According to mBEEF, Sr4Tl2Ge2BiAs in Pm (remark: doubtful: it includes the strain energy of another functional's geometry) has an energy of formation of -0.62 eV per atom.
According to BLYP, Al3 Co3 Cu1 Ir1 in P4mm, tetragonal (remark: doubtful: it includes the strain energy of another functional's geometry) has an energy of formation of -0.31 eV per atom.
At the mBEEF level, Cu5 Ni1 V2 in P-4m2, tetragonal shows an energy of formation of 0.09 eV per atom.
At the PBEsol level, Mg7 Sn1 in P-6m2, hexagonal shows an energy of formation of -0.06 eV per atom.
According to r²SCAN, Ag2 V1 in C2/m, monoclinic has an energy of formation of 0.37 eV per atom.
According to r²SCAN, Ni2Fe2Co2Pd in Pm (Pm order with 42% unlike pairs) (remark: doubtful: it includes the strain energy of another functional's geometry) has an energy of formation of 0.05 eV per atom.
At the LAK level, Ni2 Pd1 Pt1 W2 in P4mm, tetragonal (remark: doubtful: it includes the strain energy of another functional's geometry) shows an energy of formation of 0.12 eV per atom.
At the LDA level, Mg3 S1 Se2 in Pm, monoclinic (remark: doubtful: it includes the strain energy of another functional's geometry) shows an energy of formation of -1.33 eV per atom.
At the PBEsol level, Pb2ZnSe2Te in I-4m2 shows an energy of formation of -0.27 eV per atom.
At the TM level, C1 Mn2 in P6_3/mmc, hexagonal shows an energy of formation of -0.08 eV per atom.
At the HSE06 level, Br5 K3 Na2 in I4/mmm, tetragonal (remark: doubtful: it includes the strain energy of another functional's geometry) shows an energy of formation of -1.82 eV per atom.
According to r²SCAN, Ga2AlN3 in Cm (Cm order with 50% unlike pairs) has an energy of formation of -1.01 eV per atom.
According to AM05, Cd1 Co1 Cs1 H6 in P312, trigonal has an energy of formation of -0.07 eV per atom.
At the LAK level, MoReTe4 in P-6m2 (remark: doubtful: it includes the strain energy of another functional's geometry) shows an energy of formation of 0.03 eV per atom.
At the r2SCAN+SOC level, Cl3 Cs1 Li2 in P-4m2, tetragonal shows an energy of formation of -2.11 eV per atom.
According to r²SCAN, Ni4 Ru5 in I4/mmm, tetragonal has an energy of formation of 0.15 eV per atom.
At the r2SCAN+rVV10 level, Ba2 Fe13 O22 in Cmce, orthorhombic shows an energy of formation of -1.79 eV per atom.
According to PBEsol, In1 N1 V3 in Cmcm, orthorhombic has an energy of formation of -0.57 eV per atom.
According to PBEsol, Ag1 Cu3 Hf4 Mg4 Zn4 in P-43m, cubic has an energy of formation of -0.15 eV per atom.
According to AM05, Rb3K2LiSb2 in R-3m (remark: doubtful: it includes the strain energy of another functional's geometry) has an energy of formation of -0.38 eV per atom.
At the rMS-RPBEl level, HgGe2SnTe4 in Cmmm (remark: doubtful: it includes the strain energy of another functional's geometry) shows an energy of formation of -0.09 eV per atom.
According to r²SCAN, Ag2 Ca2 In7 La1 in R-3m, rhombohedral has an energy of formation of -0.41 eV per atom.
At the optB88-vdW level, FePd2Al3 in P4/mmm (remark: doubtful: it includes the strain energy of another functional's geometry) shows an energy of formation of -0.66 eV per atom.
According to SCAN, Ca3 Hf2 Se7 in I4/mmm, tetragonal (remark: doubtful: it includes the strain energy of another functional's geometry) has an energy of formation of -1.56 eV per atom.
According to RPA@r2SCAN, Ag1 Al2 Ni1 in Imm2, orthorhombic has an energy of formation of -0.17 eV per atom.
According to PBEsol, CdZn4S2Te3 in Cm has an energy of formation of -0.51 eV per atom.
At the rVV10 level, Pt2 Se8 V1 Zr1 in P2/m, monoclinic shows an energy of formation of -0.57 eV per atom.
According to HSE06, Cu6 O7 Si2 in C2/m, monoclinic (remark: doubtful: it includes the strain energy of another functional's geometry) has an energy of formation of -1.31 eV per atom.
At the WC level, Cu1 In3 Sb2 Se2 in P-4m2, tetragonal (remark: doubtful: it includes the strain energy of another functional's geometry) shows an energy of formation of -0.18 eV per atom.
At the LDA level, Ag2 As2 Ba1 Ca1 in P-3m1, trigonal (remark: doubtful: it includes the strain energy of another functional's geometry) shows an energy of formation of -0.85 eV per atom.
According to WC, Cs2CuRhF6 in Fm-3m has an energy of formation of -2.23 eV per atom.
At the LDA level, In1 La1 Sb1 Se4 Tl1 in P2/m, monoclinic (remark: doubtful: it includes the strain energy of another functional's geometry) shows an energy of formation of -0.76 eV per atom.